Computed values

| crystal | space group | case | functional | remark | result |
|---|---|---|---|---|---|
| C5 V4 W1 | P-6m2 | keeping the WMo$_{4}$C$_{5}$ lattice | r2SCAN meta-GGA | - | density of states within about 0.2 eV of the Fermi energy 0.330 states/eV per atom; DOS spin polarization near E$_{F}$ -2.13 %; highest spin magnetic moment among all atomic sites 0.786 μB |
| A15 V$_{3}$Ir | - | +0.75% shear, axes [001] and [110] | r2SCAN meta-GGA | - | density of states within about 0.2 eV of the Fermi energy 0.513 states/eV per atom; E(ε) − E(0) 0.261 meV per atom; shear stress 0.833 GPa |
| Cd9 Li1 | P4/mmm | - | AM05 | - | density of states within about 0.2 eV of the Fermi energy 0.342 states/eV per atom |
| Si2 Sn1 | Imma | at 1 gigapascals | optB86b-vdW | - | density of states within about 0.2 eV of the Fermi energy 0.115 states/eV per atom |
| B1 Ta1 | Cmcm | - | DFT-LDA | - | density of states within about 0.2 eV of the Fermi energy 0.215 states/eV per atom; Fermi-surface average of v$_{F}$ 6.482 10⁵ m/s |
| ZrGaAl2 | I4/mmm | at 20 GPa | rVV10 | - | density of states within about 0.2 eV of the Fermi energy 0.295 states/eV per atom; Fermi-surface average of v$_{F}$ 6.716 10⁵ m/s |
| Cd1 La3 O1 | Pm-3m | - | HSE12s | doubtful | density of states within about 0.2 eV of the Fermi energy 0.570 states/eV per atom |
| Co1 Ni1 Pt2 Si2 | R3m | biaxial ε$_{∥}$ = +1.5%, (0001) plane | DFT (PBEsol) | - | density of states within about 0.2 eV of the Fermi energy 0.339 states/eV per atom; E(ε) − E(0) 4.336 meV per atom; mean in-plane stress (negative in compression) 3.330 GPa |
| Hf2VW | Fm-3m | - | DFT-LDA | - | density of states within about 0.2 eV of the Fermi energy 1.694 states/eV per atom; Fermi-surface average of v$_{F}$ 3.795 10⁵ m/s; DOS spin polarization near E$_{F}$ -9.60 %; highest spin magnetic moment among all atomic sites 1.202 μB |
| TaMoInC | P-3m1 | - | HSE06 hybrid DFT | - | density of states within about 0.2 eV of the Fermi energy 0.413 states/eV per atom |
| B1 Se1 Ti1 Zr1 | P-6m2 | - | BEEF-vdW | - | density of states within about 0.2 eV of the Fermi energy 0.522 states/eV per atom |
| C2 Sb1 Zn1 Zr4 | P-6m2 | - | DFT (PBEsol) | - | density of states within about 0.2 eV of the Fermi energy 0.565 states/eV per atom; G$_{Hill}$ 54.62 GPa; VRH-averaged elastic modulus E 143.5 GPa; C$_{11}$ 213.5 GPa; C$_{12}$ 104.3 GPa; C$_{13}$ 80.51 GPa |
| LaIrAs | I41md | +2% biaxial strain in the (100) plane, other dimensions held | DFT (PBEsol) | - | density of states within about 0.2 eV of the Fermi energy 0.581 states/eV per atom; E(ε) − E(0) 15.41 meV per atom; mean in-plane stress (negative in compression) 5.458 GPa |
| Al1 C1 Y2 Zn1 | P4/mmm | - | WC | - | density of states within about 0.2 eV of the Fermi energy 0.668 states/eV per atom |
| Cu4 P1 | I4/m | - | r2SCAN meta-GGA | - | density of states within about 0.2 eV of the Fermi energy 0.279 states/eV per atom |
| Ir1 Ni1 Ru1 | I4mm | - | LDA (VWN) | - | density of states within about 0.2 eV of the Fermi energy 1.333 states/eV per atom; Fermi-surface average of v$_{F}$ 3.566 10⁵ m/s |
| Co1 Ni1 Zn1 Zr1 | F-43m | [111] axis strained uniaxially by +0.5% | r2SCAN meta-GGA | - | density of states within about 0.2 eV of the Fermi energy 0.816 states/eV per atom; Fermi-surface average of v$_{F}$ 3.101 10⁵ m/s; E(ε) − E(0) 0.217 meV per atom; uniaxial stress (tension positive) 0.997 GPa |
| Au3 Sn1 Sr2 | R-3m | - | rev-vdW-DF2 | - | density of states within about 0.2 eV of the Fermi energy 0.424 states/eV per atom |
| Ta5 W1 | P-3m1 | at 16 gigapascals | vdW-DF3-opt2 | - | density of states within about 0.2 eV of the Fermi energy 1.029 states/eV per atom |
| In1 Ti3 | Pm-3n | - | HSE06 hybrid DFT | - | density of states within about 0.2 eV of the Fermi energy 0.757 states/eV per atom |
| Al4 Cu1 Si1 | R-3m | keeping the PtAl$_{4}$Si lattice | HSE06 hybrid DFT | - | density of states within about 0.2 eV of the Fermi energy 0.272 states/eV per atom |
| Hf1 Mg1 Pt4 Zn2 | P4/mmm | - | HSE06 hybrid DFT | - | density of states within about 0.2 eV of the Fermi energy 0.248 states/eV per atom |
| Si1 Zn2 | Fm-3m | - | DFT-LDA | - | density of states within about 0.2 eV of the Fermi energy 0.215 states/eV per atom; Fermi-surface average of v$_{F}$ 10.32 10⁵ m/s; G$_{Hill}$ 23.86 GPa; VRH-averaged elastic modulus E 65.79 GPa; C$_{11}$ 111.9 GPa; C$_{12}$ 79.66 GPa |
| Al4 Ru5 W1 | P4/mmm | - | BLYP | - | density of states within about 0.2 eV of the Fermi energy 0.759 states/eV per atom |